DFT results

[DFT-r2SCAN] MnAlSi(110) surface (#107), outermost layer MnAlSi, subsurface MnAlSi: work function Φ = 4.30 eV
[DFT-r2SCAN] Mg3PdGa3 (C2/m), (20-1) surface, ending in Mg over Mg and Mg: work function Φ = 3.49 eV
[DFT-r2SCAN] LaCuGa₃(001) surface (#107), outermost layer Cu, subsurface 2 Ga: work function Φ = 4.48 eV
[DFT-r2SCAN] Y₄Ni₆Al₂₃(20-1) surface (#12), outermost layer Al, subsurface Al and Al: work function Φ = 4.29 eV
[DFT-r2SCAN] LaMnCuGe₂(001) surface (#119), outermost layer Ge, subsurface MnCu: work function Φ = 4.81 eV
[DFT-r2SCAN] TaNiP₈(10-11) surface (#163), outermost layer 3 P, subsurface P: work function Φ = 5.12 eV
[DFT-r2SCAN] FeGe₂(110) surface (#225), outermost layer FeGe₂, subsurface FeGe₂: work function Φ = 4.55 eV
[DFT-r2SCAN] Sc₂CoAl₄Ge₂(001) surface (#139), outermost layer Sc, subsurface Ge: work function Φ = 3.23 eV